Formula & Symmetry & System & Theory & Remark & Result \\
\hline
Al$_{4}$Ni$_{2}$IrRu & R$\bar{3}$m, No. 166 & neutral Ir vacancy (V$_{Ir}$), 32-atom supercell, elemental reference states & r²SCAN+SOC & - & defect formation energy 1.41 eV \\
ordered WSnTe$_{0.5}$S$_{3.5}$ & P1, No. 1 & - & r²SCAN+rVV10 & - & longitudinal speed of sound in a polycrystal 2.986 km/s; transverse speed of sound in a polycrystal 1.545 km/s; elastic Debye temperature 183.5 K \\
Ca3InN3 & Cmcm & - & DFT-r2SCAN & - & calculated widest gap near the Fermi level 0.421 eV; calculated gap between filled and empty levels 0.421 eV \\
MoW$_{2}$S$_{4}$Te$_{2}$ & Cm, No. 8 & ultrathin sheet, 2 ML & HSE06+D3 & doubtful & ionization energy 3.98 eV \\
NiHfAs2 & - & (001) film, about 13 Å thick (on the ordered crystal's own axes), with Bi for the outermost As & SCAN+rVV10 & doubtful: the run may have ended in a false, metastable or unconverged electronic or spin state & work function 4.35 eV \\
LaO2 & Amm2 & - & HISS & - & calculated smallest direct gap 5.541 eV \\
PtGe$_{2}$ (platinum digermanide) & Pnnm, No. 58 & (110) surface, 4.2 Å slab & DFT-HSE06 & doubtful: it includes the strain energy of another functional's geometry & surface energy 1.02 J/m2 \\
Si$_{4}$CGe$_{3}$ & Cm, No. 8 & - & DFT-HSE06 & - & volume 18.2 Å³/atom \\